Simulation summary

With PBE, we obtain for orthorhombic Ga2InAl2P5 (space group #44) a formation energy of -0.5 eV atom⁻¹.
Calculations on the (110) surface of rock-salt RbBr (space group Fm-3m) (19.4 Å film) with SevenNet-l3i5 (machine-learned potential) yield a surface formation energy of 0.2 J/m^2.
With BLYP, we obtain for orthorhombic NiPt2Co (space group #47) (remark: doubtful: it includes the strain energy of another functional's geometry) a formation energy of 0.0 eV atom⁻¹.
With SevenNet-l3i5 (machine-learned potential), we obtain for tetragonal SnTiSrBaO6 (space group #82) a formation energy of -2.7 eV atom⁻¹.
With revPBE, we obtain for rhombohedral ZrHf3La4O14 (space group #166) (remark: doubtful) a harmonic mean of the directional hole effective masses of 0.776 m_e.
With PBEsol, we obtain for the (001) surface of TiMoSi4 (space group P2/c) (11.8 Å film) an E_vac − EF of 4.8 eV.
With PBE, we obtain for the (11-20) surface of CuPt-ordered In2PAs (space group R3m) (6.3 Å film) an ionisation energy of 5.1 eV.
With PBEsol, we obtain for the N_O defect (site 2 of 4) in monoclinic ZrHfO4 (space group #4) (12.5% N) a total spin magnetic moment of the cell of 1 μB.